{"formula": "cubic TiC", "case": "biaxial ε∥ = +2.4%, (001) plane", "xc": "MACE-MPA-0 (machine-learned potential)", "strain-induced change in total energy [meV/atom]": 22.35, "mean in-plane stress σ∥ (positive = tensile) [GPa]": 13.76}
{"formula": "GaBAs2", "sg": "R3m, #160", "case": "biaxial ε∥ = +1.6%, (0001) plane", "xc": "PET-OMat-S (machine-learned potential)", "strain-induced change in total energy [meV/atom]": 4.873, "mean in-plane stress σ∥ (positive = tensile) [GPa]": 2.520}
{"formula": "ordered In0.5Al0.5P", "sg": "P-4m2, #115", "case": "biaxial ε∥ = +1.6%, (100) plane", "xc": "GFN1-xTB (tight binding)", "strain-induced change in total energy [meV/atom]": 4.575, "mean in-plane stress σ∥ (positive = tensile) [GPa]": 1.926}
{"formula": "MoSi2-type Ti2Pd", "sg": "I4/mmm, #139", "case": "biaxial ε∥ = -1.5%, (001) plane", "xc": "MEAM (force field)", "remark": "doubtful: it relaxed to a cell whose proportions differ from the given one's by over 8%", "strain-induced change in total energy [meV/atom]": 2.672, "mean in-plane stress σ∥ (positive = tensile) [GPa]": -1.721}
{"formula": "zincblende GaSb", "case": "+3% strain along [001], no Poisson relaxation", "xc": "GGA-PBEsol", "strain-induced change in total energy [meV/atom]": 5.627}
{"formula": "ordered Mg0.5Zn0.5O", "sg": "P-6m2, #187", "case": "+2% strain along [1-100], no Poisson relaxation", "xc": "GGA-PBEsol", "strain-induced change in total energy [meV/atom]": 2.036, "uniaxial stress (tension positive) [GPa]": 3.847}
{"formula": "rutile RuO2", "case": "uniaxially strained by +1% along [001]", "xc": "GFN1-xTB (tight binding)", "strain-induced change in total energy [meV/atom]": 0.750, "uniaxial stress (tension positive) [GPa]": 2.557}
{"formula": "orthorhombic OsB2", "case": "biaxial ε∥ = +1.2%, (010) plane", "xc": "MACE-MPA-0 (machine-learned potential)", "strain-induced change in total energy [meV/atom]": 4.553, "mean in-plane stress σ∥ (positive = tensile) [GPa]": 6.612}